Computed values

Formula & Symmetry & Theory & Result \\
\hline
PtGeSe & No. 29 & r²SCAN+rVV10 & calculated minimum direct band gap 1.24 eV \\
Zn$_{3}$Ga$_{2}$Te$_{4}$ & No. 25 & hybrid DFT (HSE06) & calculated minimum direct band gap 0.60 eV; calculated band gap with SOC 0.59 eV \\
CuCo$_{4}$InSe$_{8}$ & No. 216 & hybrid DFT (HSE06) & calculated minimum direct band gap 1.60 eV \\
Y$_{2}$TeO$_{6}$ & No. 150 & hybrid DFT (HSE06) & calculated minimum direct band gap 5.32 eV \\